DFT results

r2SCAN+rVV10 predicts that C2/m NbAs2(10-1) on Pm-3m NdZn(111) has a work of separation of 2.58 J/m², a shortest distance across of 2.58 Å and a contact potential of 2.65 eV.
r2SCAN predicts that Hf3Mo/a-HfO2 (remark: a learned potential made the glass) has a work function of the parted electrode of 3.58 eV and a unrelaxed work of separation of 3.58 J/m².
r2SCAN+rVV10 with HSE06 band edges gives the Ru(0001)/rutile-type TiO2(101) interface an electron barrier of 0.745 eV. Experiment gives Ru on TiO2 (rutile) a Schottky barrier for electrons of 0 eV (n-type, in hydrogen atmosphere).
r2SCAN+rVV10 with HSE06 band edges predicts that F-43m ScPtSb(110) on Fm-3m KBr(100) has a valence offset (film less substrate) of 4.24 eV and a conduction offset (film less substrate) of -0.495 eV.
r2SCAN+rVV10 with HSE06 band edges gives orthorhombic GdScO3(100)/cubic Ge(110), fit 2 (remark: 4f levels left out) a valence offset (film less substrate) of -3.71 eV and a conduction offset (film less substrate) of 1.90 eV.
r2SCAN+rVV10 gives face-centered cubic Pt(100) deposited on pyrochlore La2Sn2O7(100) a shortest distance across of 1.94 Å.
r2SCAN+rVV10 gives Pd(001) on La2SiO5(100) (X1 oxyorthosilicate structure) (remark: this method failed a lab check: a work of adhesion's change between two substrates) a work of separation of 1.20 J/m², a work of adhesion (at most twice the metal's surface energy) of 1.20 J/m² and a contact angle of 115 degrees.
r2SCAN with hybrid band edges gives a-Al0.7B0.3N/GaN (remark: a learned potential made the glass; this method failed a lab check: barrier for electrons) an electron barrier of 1.55 eV.
r2SCAN gives Sc2TaPd9 (No. 123) a work of adhesion to MgO(001) by r2SCAN of 1.22 J/m².
r2SCAN+rVV10 predicts that ferroelectric orthorhombic HfO2(210) deposited on monoclinic ScAl3N4(010) [wurtzite (11-20)] has a work of separation of 2.05 J/m², a shortest distance across of 1.81 Å and an interface dipole of 0.145 eV.
r2SCAN+rVV10 predicts that orthorhombic NbB(010) deposited on tetragonal Nb5Si3(100) has a shortest distance across of 2.53 Å.
r2SCAN+rVV10 gives Cu3Au-type HfIr3(110) deposited on orthorhombic ScAlN2(110) [wurtzite (10-10)] (remark: this method failed a lab check: work of separation) a work of separation of 3.13 J/m².
r2SCAN with HSE06 band edges gives the V3Si/SiGe(001) interface an electron barrier of 0.670 eV and a hole barrier of 0.364 eV.
r2SCAN predicts that amorphous Sc2Ti2O7 on 4H-SiC (remark: a learned potential made the glass) has an insulator density of 3.44 g/cm³ and an insulator's optical permittivity of 4.30.
r2SCAN+rVV10 with HSE06 band edges gives face-centered cubic Au(100) on cubic PbSe(100), fit 2 (remark: this method failed a lab check: a barrier's change between two metals on one substrate) a hole barrier of 0.247 eV.
r2SCAN gives Tm on InAlP2(001) an interface energy of -2.74 J/m².
r2SCAN+rVV10 with HSE06 band edges gives rhombohedral Ni3S2(21-31) on tetragonal Ba4As2O(101), fit 2 (remark: this method failed a lab check: a barrier's change between two metals on one substrate) an electron barrier of 0.602 eV and a hole barrier of 0.531 eV.
HSE06 gives AlGeTe3 (No. 162) a computed least direct gap of 1.78 eV and a computed band gap with spin-orbit coupling of 1.39 eV.
r2SCAN predicts that GaGeO3 (P-31m) has a shear modulus of 64 GPa and a Young's modulus of 165 GPa.
r2SCAN+rVV10 gives monolayer GeS on Ti(10-10) (remark: the sheet didn't stay whole) a unrelaxed work of separation of 3.87 J/m², a spacing of 1.37 Å, a work function of the contact of 3.94 eV and a change of vacuum level on adding the sheet of 0.400 eV.
HSE06 with spin–orbit coupling gives In0.1875Ga0.8125As/In0.3125Ga0.6875As0.375P0.625 on In0.375Al0.625As(001) an electron barrier from the first layer into the second of 0.262 eV, a hole barrier from the first layer into the second of 0.158 eV, a computed first layer's gap of 0.780 eV and a computed second layer's gap of 1.20 eV.
r2SCAN+rVV10 with HSE06 band edges predicts that cubic GaP(110)/monoclinic TaON(100) has a valence offset (film less substrate) of 1.64 eV and a conduction offset (film less substrate) of 0.774 eV.
r2SCAN+rVV10 with HSE06 band edges predicts that face-centered cubic Al(111) on orthorhombic K2SO4(001) (remark: this method failed a lab check: a barrier's change between two metals on one substrate) has an electron barrier of 2.84 eV and a hole barrier of 4.74 eV.
r2SCAN+rVV10 with HSE06 band edges gives half-Heusler YNiSb(110)/t-HfO2(100) a valence offset (film less substrate) of 3.72 eV and a conduction offset (film less substrate) of -2.18 eV.